Crystal, Space group, Case, Theory, Remark, a_iso(²⁷Al) [MHz], Axial hyperfine coupling constant b of ²⁷Al with A∥ = a + 2b [MHz]
α-Al2O3, R-3c, "C on O's site, charge -1, spin 1/2, about C2 symmetry, nucleus: Al with 6 O at 1.86 to 1.96 Å, 4.67 Å from the atom with the most spin, mean of 2 alike", DD-PBE0 on HSE06 geometries, the isotropic part lacks core polarization, 8.46, 0.93